Calculated properties

| compound | symmetry | case | method | remark | result |
|---|---|---|---|---|---|
| fluorine-passivated wurtzite ZnO(10-10) with 11.9 fluorine atoms per nm² | - | reaction Zn* + 2 F* + THF(g) → Zn vacancy + ZnF2(THF)(g) at a top Zn atom (originally bonded to 4 F and 1 O), 1.34 nm² supercell | RPBE//r2SCAN+rVV10 | not checked against measurements; the surface is metastable, as it has a lower form | overall ΔE per removed atom 0.97 eV |
| non-crystalline SrTiO3 | - | reaction Sr-O + H2O → Sr-OH + H-O of one molecule with one Sr-O bond, typical-bond average, N = 3 | rev-vdW-DF2 on r2SCAN+rVV10 geometries | barely checked against measurements; a learned potential made the glass; probably about 0.2 eV too low, to judge by coupled cluster on molecules; the search is unsure in glasses with a metal; at some sites the attacked bond doesn't fully break; at some sites a higher saddle may lie on the way | reaction barrier measured from the free molecule and the empty glass 0.31 eV |
| niobium | Im-3m | substitutional Cu (Cu_{Nb}) | PBEsol on r2SCAN geometries | not checked against measurements | solution energy of Cu relative to bulk Cu 0.39 eV |
| Hf dopant on the Zr site at the 180° (100) domain wall in orthorhombic Pca2_1 Hf0.5Zr0.5O2 | - | with the tetragonal pattern reversed and the polar layers in register, cations ordered in planes that alternate along c, charge 0, defect at (0.5, 0, 0.5) of the non-polar parent's cell, one defect per 51 Å² of wall | PBEsol on r2SCAN+rVV10 geometries | not checked against measurements | defect binding energy at the domain wall, where positive values favour binding 0.003 eV; absolute domain-to-domain energy difference of the defect 0.002 eV |
| p(2×2)-reconstructed clean Si(100) with buckled dimers | - | one impact of a neutral 25 eV Ar atom, incident along the normal, on a line that passes 1.31 Å from Si 0.7 Å below the top and 0.90 Å from Si 1.4 Å below the top, slab at 0 K | r2SCAN molecular dynamics | one trajectory, not a mean | final E_k(remaining atoms) at t = 414 fs 7.11 eV; ΔPE at the last time step (414 fs) 10.09 eV; E_diss (damping into the surrounding solid, end of the 414 fs run) 6.51 eV |
| fluorinated monoclinic HfO2(-111) surface (18.3 F/nm²) | - | surface Hf atom (bonded to 3 O and 4 F, and to O of the adsorbate; 2.1 Å below the adsorbate-free surface's top heavy atom) beside intact adsorbed MoO2Cl2, adsorption density 0.76 nm⁻² | r2SCAN ΔSCF on r2SCAN+rVV10 geometries | its lab check passed, but had no case like this; the surface is metastable, as it has a lower form; a bond of the surface opens; less sure for a transition metal in a compound | Hf 4f7/2 chemical shift referenced to the substrate's own Hf 4f7/2 line 0.92 eV; initial-state contribution to the substrate-referenced hafnium 4f7/2 binding-energy shift 0.74 eV; final-state contribution to the Hf 4f7/2 core-level shift relative to the substrate peak 0.18 eV |
| reaction Al(CH3CH(CH2)CH3)2(Cp)* → Al(CH3CH(CH2)CH3)2* + (Cp)* on Al-terminated RuAl(100) | - | - | harmonic transition-state theory on RPBE//rev-vdW-DF2 | no saddle, and the path may rise further | log10 k_b (s⁻¹ per site, unit coverages) at 300 °C 8.3; log10 of the probability of reaction per surface impingement from the gas at 300 °C -9.3 |
| interstitial F in amorphous In-Ga-Zn oxide (In:Ga:Zn = 1:3:2) | - | mean over sites, Fermi level at the conduction band minimum, against ½F2 | DFT-HSE06 | a learned potential made the glass; not checked against measurements | E^f (q = -1) -3.41 eV |
| PF3/Ir(111) | - | - | rev-vdW-DF2 | this method missed its lab check | chemisorption or physisorption energy (negative if bound) -1.96 eV; formation energy (gas-phase references: HF, PH3, H2) -3.36 eV |
| H transfer from adsorbed cyclo[CH2CH2CH2CHCHCH] to the Ni(111) surface to form adsorbed chd | - | chd: 1,3-cyclohexadiene | RPBE//rev-vdW-DF2 | - | activation energy (E_a) relative to the adsorbed reactant state 0.74 eV |
| Li3In2 | R-3m | r²SCAN geometry | LAK + Boltzmann transport with a constant relaxation time | the same calculation in r2SCAN missed its lab check on Hall coefficients for a constant mean free path | weak-field ordinary Hall coefficient at 295 K with the magnetic field along the a axis 1.92 ×10⁻¹⁰ m³/C; low-field ordinary Hall coefficient R_H at 295 K for B ∥ c 4.86 ×10⁻¹⁰ m³/C; 295 K ordinary Hall coeff. (low field, avg. over directions, − for electrons, + for holes) 2.90 ×10⁻¹⁰ m³/C |
| amorphous InGaZnO4 quenched at 3 K/ps | - | Ga atom (bonded to 4 O; 3.12 Å from the defect) at an O vacancy holding one H (charge +1; as H on metal; the missing O was bonded to 2 In and 1 Zn; nearest metals Zn at 2.1 Å, In at 2.1 Å, In at 2.1 Å, Ga at 3.0 Å and Zn at 3.5 Å) | DFT-r2SCAN | not checked against measurements; a learned potential made the glass; without the cell's charged background, about 0.2 eV higher per unit of positive charge; with the core hole its sign may differ | initial-state gallium 1s core-electron binding energy minus its mean value in the film without defects 0.42 eV; Ga 1s binding energy shift without final-state effects, relative to the same atom in the absence of the defect 0.42 eV |
| gaseous OsF5⁻ | - | quintet, anion of: osmium pentafluoride | ωB97M-V//ωB97X-D3(BJ) | - | triplet–quintet electronic energy gap, E(triplet) − E(quintet) 0.36 eV |
| amorphous In-Ga-Zn-O (In:Ga:Zn = 5:1:6) | - | Zn atom (bonded to 3 O and 1 H; to 4 O without the defect; 1.72 Å from the defect) at interstitial H (charge -1; as H on metal; nearest metals Zn at 1.7 Å, Zn at 1.7 Å, Ga at 2.8 Å, Zn at 3.0 Å and In at 3.1 Å) | DFT-r2SCAN | such values missed their lab check; a learned potential made the glass; usually not the lowest form at this charge | C_Q (e²qQ/h) of ⁶⁷Zn 18.4 MHz; electric field gradient asymmetry parameter 0.83 |
| the reaction C2H4* → CH2CH* + H* on Ru(10-15) | - | - | harmonic transition-state theory on optB88-vdW//rev-vdW-DF2 | the same calculation in rev-vdW-DF2 missed its lab check on barriers | log10 of the forward rate constant in s⁻¹ at 200 °C 8.5; log10 of the forward rate constant in s⁻¹ at 300 °C 9.3; log10 of the forward rate constant in s⁻¹ at 400 °C 9.9; log10 k_b (s⁻¹ per site, unit coverages) at 300 °C 8.9; log10 of the probability of reaction per surface impingement from the gas at 300 °C 0.0 |
| gallium arsenide | - | Ga monovacancy (V_{Ga}), charge -1, spin 1, about C3v symmetry, nucleus: As with 4 Ga at 2.45 to 2.47 Å, 4.12 Å from the atom with the most spin, mean of 3 alike | DD-PBE0 on HSE06 geometries | probably depends on the cell's size | arsenic-75 quadrupolar coupling constant C_Q 8.76 MHz; spin density integrated over the atom's Voronoi cell 0.030 electrons |
| hydroxylated m-ZrO2(-111) with 4.5 bridging OH/nm² | - | reaction C2H3O2* + H2O → AcOH + OH* at a full inhibitor layer of acetic acid (bound by AcOH + OH* → C2H3O2* + H2O; 4.5 per nm²), surface cell area 1.33 nm² | HSE06-D3(BJ)//r2SCAN+rVV10 | r2SCAN+rVV10 missed its lab check on layers' densities and losses | reaction energy from the separated reactants to the adsorbed products 0.15 eV; overall reaction energy, separated reactants to separated products 1.10 eV; reaction energy for desorption of the gaseous product 0.95 eV |
| zinc-blende SiGe | F-43m | Si monovacancy neighboring H at an interstitial site (V_{Si}–H_{i}), an ordered alloy, charge +1, C3v symmetry, local vibrational mode: the highest of 2, mainly a stretch of Ge-H | DFT-r2SCAN | a nearby empty level may soften the modes too much; the cell may be too small | Δω_harm (H→D at the defect) -572.6 cm-1; ratio of harmonic wavenumbers before and after replacing the H atom in the defect with deuterium 1.405 |
| the gas-phase reaction GaBr3(py) → GaBr3 + pyridine | - | py: pyridine | ωB97M-V//PBE0-D3(BJ) | this method missed its lab check | DH_298 (bond dissociation enthalpy) 134.8 kJ mol⁻¹; reaction free energy at 298 K and 1 bar 90 kJ mol⁻¹; reaction free energy at 500 K and 1 bar 58 kJ mol⁻¹; reaction free energy at 700 K and 1 bar 25 kJ mol⁻¹ |
| reaction Ni(CH2CHCH2)Cp(g) + SiH4(g) → NiSi(s) + CpH(g) + CH3CHCH2(g) + H2(g) | - | - | RPBE//rev-vdW-DF2 | this method missed its lab check, putting depositions too far uphill | electronic energy change of the reaction, ΔE -2.03 eV; Gibbs free energy of reaction at 200 °C and 1 bar partial pressure of each gas -2.58 eV; Gibbs free energy of reaction at 300 °C and 1 bar partial pressure of each gas -2.72 eV; Gibbs free energy of reaction at 400 °C and 1 bar partial pressure of each gas -2.85 eV |
| gas-phase dissociative ionization e⁻ + SiH(NMe2)2 → Si(NMe2)2 + H⁺ + 2 e⁻ | - | - | ωB97M-V//ωB97X-D3(BJ) | not checked against measurements | thermodynamic threshold energy at 0 K 15.19 eV |
| a single Mo adatom on W(110) with Si in a quarter of its top layer | - | - | transition-state theory on RPBE with r2SCAN+rVV10's prefactor | not checked against measurements; the added element's arrangement is assumed | k_hop per path along the easiest direction (T = 25 °C) 5.6e-07 s⁻¹; k_hop per path along the easiest direction (T = 100 °C) 0.0035 s⁻¹; k_hop per path along the easiest direction (T = 250 °C) 76 s⁻¹; k_hop per path along the easiest direction (T = 400 °C) 19000 s⁻¹ |
| gaseous Hf(NMe2)2(OiPr) | - | name: bis(dimethylamido)(isopropoxo)hafnium | ωB97M-V without VV10//ωB97X-D3(BJ) | - | permanent dipole moment 0.37 D |
| MoO2Cl2/Mo(110) | - | - | optB88-vdW//rev-vdW-DF2 | the same calculation in rev-vdW-DF2 missed its lab check on binding energies | free energy of adsorption with harmonic vibrational contributions at 200 °C and 10 Pa -3.54 eV; free energy of adsorption with harmonic vibrational contributions at 300 °C and 10 Pa -3.25 eV; free energy of adsorption with harmonic vibrational contributions at 400 °C and 10 Pa -2.97 eV |
| gas-phase ligand exchange between MoF6 and AlI3 to form MoF5I and AlFI2 | - | - | ωB97X-D3(BJ) (ωB97X-V for some structures) | - | singlet TS entropy with respect to the isolated reactants (step 2 of 2, 298 K, 1 bar) -152.6 J/(mol K); ΔZPE‡ relative to separated reactants (singlet path, step 2 of 2) 1.6 kJ mol⁻¹ |
| aqueous conversion of [LaCl(OH)(H2O)7]⁺ (capped square antiprismatic, singlet) to [LaCl(OH)(H2O)5]⁺ (pentagonal bipyramidal, singlet) | - | water in the balanced reaction taken as liquid | ωB97M-V/SMD//B3LYP-D4 with no outer waters | not checked against measurements | Gibbs energy change under standard-state conditions at 25 °C -12.7 kJ mol⁻¹ |
| freestanding 1T-PtSe2 monolayer with one K adatom | - | - | DFT-HSE06 | such sites, shapes and spins missed their lab check | net spin polarization N_↑ − N_↓ in the +1 charge state 0.0 μ_B; d(K–Se) to the nearest neighbour at q = +1 3.40 Å; vertical distance of K above the outermost atomic plane, charge +1 2.65 Å; net Bader charge of K in the +1 charge state 0.91 e; net spin polarization N_↑ − N_↓ in the 0 charge state 1 μ_B; d(K–Se) to the nearest neighbour at q = 0 3.28 Å |
| atomic Cl adsorbed on Co/Si-terminated CoSi(100) | - | - | optB88-vdW//rev-vdW-DF2 | the same calculation in rev-vdW-DF2 missed its lab check on binding energies | free energy of adsorption with harmonic vibrational contributions at 200 °C and 10 Pa -2.42 eV; free energy of adsorption with harmonic vibrational contributions at 300 °C and 10 Pa -2.21 eV; free energy of adsorption with harmonic vibrational contributions at 400 °C and 10 Pa -2.01 eV |
| a 2-atom Ir cluster on bare IrO2(110) | - | lowest form found, unreacted with the surface | DFT-PBEsol | the same calculation in r2SCAN+rVV10 missed its lab check; may include a change of the surface itself; the thin slab distorts | energy released per atom when isolated adatoms aggregate into the cluster (positive if exothermic) 1.16 eV; E_detach (one atom to an isolated adatom) 2.33 eV |
| amorphous Ga2O3 (a-Ga2O3) | - | H atom (neighbours Ga at 1.55 Å (which has 4 O); nearest O at 2.61 and 2.65 Å) at an O vacancy holding one H (charge 0; as H on metal; the missing O was bonded to 3 Ga; nearest metals Ga at 1.7 Å, Ga at 1.9 Å, Ga at 2.5 Å, Ga at 3.3 Å and Ga at 3.3 Å) | LAK on r2SCAN geometries | not checked against measurements; a learned potential made the glass; this form is never the stable one in HSE06 | isotropic hyperfine constant A_iso of ¹H 115 MHz; weakest principal hyperfine coupling to the hydrogen-1 nucleus 109 MHz; principal hyperfine parameter A_ii of ¹H (second largest in magnitude) 111 MHz; ¹H hyperfine interaction along the principal axis of strongest coupling 126 MHz |
| gas-phase dissociative ionization e⁻ + AlMe2(OH) → AlMe2⁺ + OH + 2 e⁻ | - | - | r2SCAN-D4//ωB97X-D3(BJ) | not checked against measurements | thermodynamic threshold energy at 0 K 11.68 eV |
| the gas-phase dissociative ionization e⁻ + H2Se → SeH + H⁺ + 2 e⁻ | - | - | CCSD(T)//ωB97X-D3(BJ) | not checked against measurements | thermodynamic threshold energy at 0 K 16.90 eV |